Within LAK on r2SCAN geometries, Cd-doped 4H-SiC (P6₃mc, 1.3×10²¹ cm⁻³, 2.78% of C sites substituted) (periodic supercell, dopant charge state q = 0, h site next to 4 Si, undoped r2SCAN cell parameters, site point group 3m, SOC not included) (remark: not checked against measurements; another form is close in energy, and other methods may prefer it) is found to have a shift of the valence band edge on doping (aligned at the host's cores) of -0.151 eV, a spectral weight kept by the valence band edge of 83 %, a share of the valence band edge on Cd of 0.5 %, a spin splitting of the valence band edge (minority minus majority) of 0.002 eV, a shift of the conduction band edge on doping (aligned at the host's cores) of 0.057 eV and a spectral weight kept by the conduction band edge of 80 %.

Within TASK on r2SCAN geometries, 4H-SiC (P63mc) with Zn on 2.78% of the C sites (1.3×10²¹ cm⁻³) (periodic array of neutral dopants, site beside 4 Si (hexagonal), at the undoped r2SCAN lattice, site symmetry 3m, no spin-orbit coupling) (remark: not checked against measurements; another form is close in energy, and other methods may prefer it) is found to have a shift of the valence band edge on doping (aligned at the host's cores) of -0.155 eV, a spectral weight kept by the valence band edge of 81 %, a share of the valence band edge on Zn of 0.7 %, a spin splitting of the valence band edge (minority minus majority) of 0.003 eV, a shift of the conduction band edge on doping (aligned at the host's cores) of 0.060 eV and a spectral weight kept by the conduction band edge of 92 %.

heavily zirconium-doped GaN (P63mc, 2.78% of the gallium replaced, 1.2×10²¹ dopant atoms/cm³) (non-SOC calculation, ordered array of neutral impurities, host at its undoped r2SCAN lattice constants) was studied in TASK on r2SCAN geometries (remark: not checked against measurements), where its shift of the valence band edge on doping (aligned at the host's cores) equals -0.076 eV, its spectral weight kept by the valence band edge equals 92 %, its share of the valence band edge on Zr equals 0.3 %, its shift of the conduction band edge on doping (aligned at the host's cores) equals -0.030 eV, its spectral weight kept by the conduction band edge equals 97 % and its share of the conduction band edge on Zr equals 0.5 %.

Within TASK on r2SCAN geometries, the F-43m GaAs host with manganese incorporated at 3.12% of the gallium lattice positions (6.9×10²⁰ cm⁻³) (non-SOC calculation, ordered array of charge-neutral dopants, undoped r2SCAN cell parameters, dopant point group -43m) (remark: not checked against measurements) is found to have a shift of the valence band edge on doping (aligned at the host's cores) of 0.087 eV, a spectral weight kept by the valence band edge of 85 %, a share of the valence band edge on Mn of 6.3 %, a spin splitting of the valence band edge (minority minus majority) of -0.285 eV, a shift of the conduction band edge on doping (aligned at the host's cores) of 0.060 eV and a spectral weight kept by the conduction band edge of 90 %.

anatase TiO2 (I41/amd) containing 9.1×10²⁰ cm⁻³ substitutional W on Ti sites (3.12% site fraction) (non-SOC calculation, ordered array of neutral impurities, host at its undoped r2SCAN lattice constants) was studied in TASK on r2SCAN geometries (remark: not checked against measurements), where its shift of the valence band edge on doping (aligned at the host's cores) equals -0.092 eV, its spectral weight kept by the valence band edge equals 98 %, its share of the valence band edge on W equals 0.1 %, its spin splitting of the valence band edge (minority minus majority) equals -0.001 eV, its shift of the conduction band edge on doping (aligned at the host's cores) equals -0.001 eV and its spectral weight kept by the conduction band edge equals 91 %.

bulk SiGe (F-43m) in which Se substitutes for 6.25% of the Si (N_Se = 1.5×10²¹ cm⁻³) (ordered alloy, neutral dopants in a periodic supercell, undoped r2SCAN lattice parameters, -43m site symmetry, without SOC) was studied in HSE06 on r2SCAN geometries (remark: not checked against measurements; its carriers are neither clearly free nor bound), where its shift of the valence band edge on doping (aligned at the host's cores) equals -0.192 eV, its spectral weight kept by the valence band edge equals 93 % and its share of the valence band edge on Se equals 3.6 %.

the F-43m ZnSe host with bromine incorporated at 1.56% of the selenium lattice positions (3.4×10²⁰ cm⁻³) (non-SOC calculation, ordered array of neutral impurities, host at its undoped r2SCAN lattice constants) was studied in LAK on r2SCAN geometries (remark: not checked against measurements), where its shift of the valence band edge on doping (aligned at the host's cores) equals -0.025 eV, its spectral weight kept by the valence band edge equals 97 %, its share of the valence band edge on Br equals 0.2 %, its shift of the conduction band edge on doping (aligned at the host's cores) equals -0.042 eV, its spectral weight kept by the conduction band edge equals 99 % and its share of the conduction band edge on Br equals 0.7 %.

Within LAK on r2SCAN+rVV10 geometries, 2H-WS2 (P63/mmc) with Cl on 1% of the S sites (3.7×10²⁰ cm⁻³) (bulk layered crystal, periodic array of neutral dopants, at the undoped r2SCAN+rVV10 lattice, site symmetry m, no spin-orbit coupling) (remark: not checked against measurements; another form is close in energy, and other methods may prefer it) is found to have a shift of the valence band edge on doping (aligned at the host's cores) of -0.008 eV, a spectral weight kept by the valence band edge of 99 %, a share of the valence band edge on Cl of 0.1 %, a spin splitting of the valence band edge (minority minus majority) of 0.013 eV, a shift of the conduction band edge on doping (aligned at the host's cores) of -0.027 eV and a spectral weight kept by the conduction band edge of 83 %.

heavily lead-doped ZnO (P63mc, 2.78% of the zinc replaced, 1.2×10²¹ dopant atoms/cm³) (non-SOC calculation, ordered array of neutral impurities, host at its undoped r2SCAN lattice constants) was studied in r2SCAN (remark: not checked against measurements), where its shift of the valence band edge on doping (aligned at the host's cores) equals 0.014 eV, its spectral weight kept by the valence band edge equals 93 % and its share of the valence band edge on Pb equals 0.1 %.

Within TASK on r2SCAN geometries, Si (Fd-3m) substitutionally doped with 1.5×10²¹ cm⁻³ S (3.12 at.%) (non-SOC calculation, ordered array of neutral impurities, host at its undoped r2SCAN lattice constants) (remark: not checked against measurements; its carriers are neither clearly free nor bound) is found to have a shift of the valence band edge on doping (aligned at the host's cores) of -0.207 eV, a spectral weight kept by the valence band edge of 92 % and a share of the valence band edge on S of 3.2 %.

Within LAK on r2SCAN geometries, Zn2SnO4 (P4122) with Ge replacing 12.5% of the Zn atoms, i.e. 3.1×10²¹ Ge atoms per cm³ (ordered array of neutral impurities, 4 nearest-neighbor O, pure host's r2SCAN lattice, local symmetry 2, spin-orbit coupling neglected) (remark: not checked against measurements; another form is close in energy, and other methods may prefer it) is found to have a shift of the valence band edge on doping (aligned at the host's cores) of -0.028 eV, a spectral weight kept by the valence band edge of 92 % and a share of the valence band edge on Ge of 0.2 %.

Within TASK on r2SCAN geometries, InAlP2 (P-4m2) with 1.56% of the P sites occupied by Te (3.4×10²⁰ cm⁻³) (periodically doped ordered alloy, neutral impurities, r2SCAN cell parameters from before doping, excluding SOC) (remark: not checked against measurements) is found to have a shift of the valence band edge on doping (aligned at the host's cores) of -0.019 eV, a spectral weight kept by the valence band edge of 99 %, a share of the valence band edge on Te of 1.2 %, a shift of the conduction band edge on doping (aligned at the host's cores) of -0.054 eV, a spectral weight kept by the conduction band edge of 96 % and a share of the conduction band edge on Te of 1.2 %.

Within TASK on r2SCAN geometries, MgZnO2 (Pmc21) with Mo on 3.12% of the Zn sites (6.6×10²⁰ cm⁻³) (ordered alloy, periodic array of neutral dopants, at the undoped r2SCAN lattice, site symmetry 1, no spin-orbit coupling) (remark: not checked against measurements; another form is close in energy, and other methods may prefer it; its carriers are neither clearly free nor bound) is found to have a shift of the valence band edge on doping (aligned at the host's cores) of -0.022 eV, a spectral weight kept by the valence band edge of 92 %, a share of the valence band edge on Mo of 0.1 % and a spin splitting of the valence band edge (minority minus majority) of 0.004 eV.

Tl-substituted In2O3 (Ia-3, 1.56% of In atoms replaced, dopant density 4.8×10²⁰ cm⁻³) (ordered array of neutral impurities, 6 nearest-neighbor O, pure host's r2SCAN lattice, local symmetry 2, spin-orbit coupling neglected) was studied in TASK on r2SCAN geometries (remark: not checked against measurements; another form is close in energy, and other methods may prefer it), where its shift of the valence band edge on doping (aligned at the host's cores) equals 0.004 eV, its spectral weight kept by the valence band edge equals 99 %, its share of the valence band edge on Tl equals 1.0 %, its shift of the conduction band edge on doping (aligned at the host's cores) equals -0.066 eV, its spectral weight kept by the conduction band edge equals 98 % and its share of the conduction band edge on Tl equals 4.1 %.

Within r2SCAN, heavily titanium-doped ZnO (P63mc, 6.25% of the zinc replaced, 2.6×10²¹ dopant atoms/cm³) (supercell with periodic neutral dopants, lattice constants from r2SCAN for the undoped host, m site, no spin-orbit) (remark: not checked against measurements; another form is close in energy, and other methods may prefer it) is found to have a shift of the valence band edge on doping (aligned at the host's cores) of -0.023 eV, a spectral weight kept by the valence band edge of 74 %, a share of the valence band edge on Ti of 0.2 %, a spin splitting of the valence band edge (minority minus majority) of 0.002 eV, a shift of the conduction band edge on doping (aligned at the host's cores) of 0.006 eV and a spectral weight kept by the conduction band edge of 96 %.

Within HSE06 on r2SCAN geometries, bulk AlAs (F-43m) in which Si substitutes for 6.25% of the Al (N_Si = 1.4×10²¹ cm⁻³) (non-SOC calculation, ordered array of neutral impurities, host at its undoped r2SCAN lattice constants) (remark: not checked against measurements) is found to have a shift of the valence band edge on doping (aligned at the host's cores) of -0.061 eV, a spectral weight kept by the valence band edge of 98 %, a share of the valence band edge on Si of 0.8 %, a shift of the conduction band edge on doping (aligned at the host's cores) of -0.127 eV, a spectral weight kept by the conduction band edge of 98 % and a share of the conduction band edge on Si of 6.8 %.

Within HSE06 on r2SCAN geometries, bulk GaSb (F-43m) in which S substitutes for 6.25% of the Sb (N_S = 1.1×10²¹ cm⁻³) (periodically repeated neutral impurity, at the pure host's r2SCAN+rVV10 lattice constants, SOC not included) (remark: not checked against measurements) is found to have a shift of the valence band edge on doping (aligned at the host's cores) of -0.148 eV, a spectral weight kept by the valence band edge of 91 %, a share of the valence band edge on S of 1.8 %, a shift of the conduction band edge on doping (aligned at the host's cores) of -0.520 eV, a spectral weight kept by the conduction band edge of 79 % and a share of the conduction band edge on S of 4.8 %.

Si3Ge (P-4m2) doped with thallium to 7.5×10²⁰ cm⁻³ (6.25% of the germanium sites) (periodically doped ordered alloy, neutral impurities, r2SCAN cell parameters from before doping, excluding SOC) was studied in r2SCAN (remark: not checked against measurements), where its shift of the valence band edge on doping (aligned at the host's cores) equals 0.187 eV, its spectral weight kept by the valence band edge equals 87 %, its share of the valence band edge on Tl equals 6.7 %, its shift of the conduction band edge on doping (aligned at the host's cores) equals 0.038 eV, its spectral weight kept by the conduction band edge equals 97 % and its share of the conduction band edge on Tl equals 3.4 %.

Within HSE06 on r2SCAN geometries, cubic ZnS (F-43m) with Cl/(Cl+S) = 6.25% (1.6×10²¹ cm⁻³) (non-SOC calculation, ordered array of neutral impurities, host at its undoped r2SCAN lattice constants) (remark: not checked against measurements) is found to have a shift of the valence band edge on doping (aligned at the host's cores) of -0.129 eV, a spectral weight kept by the valence band edge of 94 %, a share of the valence band edge on Cl of 1.4 %, a shift of the conduction band edge on doping (aligned at the host's cores) of -0.288 eV, a spectral weight kept by the conduction band edge of 99 % and a share of the conduction band edge on Cl of 2.9 %.

Within r2SCAN, P6_3mc InN with a substitutional O_N concentration of 4.5×10²⁰ cm⁻³ (1.39% of N sites) (non-SOC calculation, ordered array of neutral impurities, host at its undoped r2SCAN lattice constants) (remark: not checked against measurements) is found to have a shift of the valence band edge on doping (aligned at the host's cores) of -0.028 eV, a spectral weight kept by the valence band edge of 98 % and a share of the valence band edge on O of 0.2 %.

Within LAK on r2SCAN geometries, MgZnO2 (Pmc2₁) with 3.12% Ce on the Mg site, 6.6×10²⁰ Ce atoms/cm³ (periodically doped ordered alloy, neutral impurities, r2SCAN cell parameters from before doping, excluding SOC) (remark: not checked against measurements) is found to have a shift of the valence band edge on doping (aligned at the host's cores) of -0.019 eV, a spectral weight kept by the valence band edge of 95 %, a share of the valence band edge on Ce of 0.1 %, a spin splitting of the valence band edge (minority minus majority) of 0.000 eV, a shift of the conduction band edge on doping (aligned at the host's cores) of -0.016 eV and a spectral weight kept by the conduction band edge of 96 %.

Within TASK on r2SCAN geometries, Zn2SnO4 (P4122) with In replacing 12.5% of the Zn atoms, i.e. 3.1×10²¹ In atoms per cm³ (ordered array of neutral impurities, 4 nearest-neighbor O, pure host's r2SCAN lattice, local symmetry 2, spin-orbit coupling neglected) (remark: not checked against measurements; another form is close in energy, and other methods may prefer it) is found to have a shift of the valence band edge on doping (aligned at the host's cores) of -0.104 eV, a spectral weight kept by the valence band edge of 98 %, a share of the valence band edge on In of 0.4 %, a shift of the conduction band edge on doping (aligned at the host's cores) of -0.487 eV, a spectral weight kept by the conduction band edge of 97 % and a share of the conduction band edge on In of 13 %.

Within r2SCAN, InP (F-43m) with Ga on 3.12% of the In sites (6.1×10²⁰ cm⁻³) (periodic array of neutral dopants, at the undoped r2SCAN+rVV10 lattice, no spin-orbit coupling) (remark: not checked against measurements) is found to have a shift of the valence band edge on doping (aligned at the host's cores) of -0.007 eV, a spectral weight kept by the valence band edge of 99 %, a share of the valence band edge on Ga of 0.5 %, a shift of the conduction band edge on doping (aligned at the host's cores) of -0.031 eV, a spectral weight kept by the conduction band edge of 99 % and a share of the conduction band edge on Ga of 2.1 %.

Within TASK on r2SCAN geometries, the F-43m ZnTe host with arsenic incorporated at 1.56% of the tellurium lattice positions (2.8×10²⁰ cm⁻³) (periodically repeated neutral impurity, at the pure host's r2SCAN+rVV10 lattice constants, SOC not included) (remark: not checked against measurements) is found to have a shift of the valence band edge on doping (aligned at the host's cores) of 0.052 eV, a spectral weight kept by the valence band edge of 94 %, a share of the valence band edge on As of 3.4 %, a shift of the conduction band edge on doping (aligned at the host's cores) of 0.009 eV, a spectral weight kept by the conduction band edge of 99 % and a share of the conduction band edge on As of 0.8 %.